First-principles data

optB88-vdW//rev-vdW-DF2 gives Rh(acac)(CO)2 adsorbed on Rh(111) precovered with 10.2 Si per nm² (1.57 nm² cell, acac: acetylacetonate) (remark: the same calculation in rev-vdW-DF2 missed its lab check on clean surfaces; it binds differently on the clean surface) a ΔE_ads relative to the clean surface (positive = weaker adsorption) of 0.24 eV. optB88-vdW//rev-vdW-DF2 gives Si-precovered Mo(110) (16.9 Si per nm²) with adsorbed MoO₂ (1.12 nm² cell) (remark: the same calculation in rev-vdW-DF2 missed its lab check on clean surfaces; an adsorbed state may be short-lived) a ΔE_ads relative to the clean surface (positive = weaker adsorption) of 1.52 eV. r2SCAN+rVV10//rev-vdW-DF2 gives atomic N adsorbed on Ru(0001) precovered with 1.3 PhEt per nm² (1.59 nm² cell, PhEt: ethylbenzene) (remark: the same calculation in rev-vdW-DF2 missed its lab check on clean surfaces; the clean surface's cell may differ in width) a ΔE_ads relative to the clean surface (positive = weaker adsorption) of -0.01 eV. r2SCAN+rVV10//rev-vdW-DF2 gives Ni(CH2CHCH2)Cp adsorbed on Al/Ni-terminated NiAl(110) precovered with 0.6 Ni(Cp) per nm² (1.64 nm² cell) (remark: the same calculation in rev-vdW-DF2 missed its lab check on clean surfaces; the clean surface's cell may differ in width) a ΔE_ads relative to the clean surface (positive = weaker adsorption) of -0.11 eV. RPBE//rev-vdW-DF2 predicts that O₂(ads) on Ir(111) with an initial acetylacetonate coverage of 1.9 per nm² (1.61 nm² cell, acac: acetylacetonate) (remark: the same calculation in rev-vdW-DF2 missed its lab check on clean surfaces; an adsorbed state may be short-lived; the clean surface's cell may differ in width) has a ΔE_ads relative to the clean surface (positive = weaker adsorption) of -0.04 eV. RPBE//rev-vdW-DF2 predicts that Si2H6 adsorbed on Si-terminated tetragonal MoSi2(112) precovered with 19.4 Mo per nm² (1.24 nm² cell) (remark: the same calculation in rev-vdW-DF2 missed its lab check on clean surfaces; the surface itself rearranges; the layer rearranges into a lower form than its reference; an adsorbed state may be short-lived; it may split as it lands; it binds differently on the clean surface) has a ΔE_ads relative to the clean surface (positive = weaker adsorption) of -2.91 eV. rev-vdW-DF2 gives Co(acac)2 adsorbed on Al/Co-terminated CoAl(110) precovered with 5.0 CH3 per nm² (1.6 nm² cell, acac: acetylacetonate) (remark: this method missed its lab check on clean surfaces; it binds differently on the clean surface) a ΔE_ads relative to the clean surface (positive = weaker adsorption) of 1.71 eV. r2SCAN+rVV10//rev-vdW-DF2 predicts that Ti(cyclo[CCHCHCHCHCH])(C6H6) adsorbed on Si-terminated C54-TiSi2(111) precovered with 15.4 Si per nm² (1.82 nm² cell) (remark: the same calculation in rev-vdW-DF2 missed its lab check on clean surfaces; the surface itself rearranges; the layer rearranges into a lower form than its reference; the layer is metastable; it binds differently on the clean surface) has a ΔE_ads relative to the clean surface (positive = weaker adsorption) of -1.06 eV.